{"compound": "trigonal Nb3SBr7", "space_group": "#156", "method": "r2SCAN meta-GGA", "electronic part of the relative permittivity at the r²SCAN level": 6.28}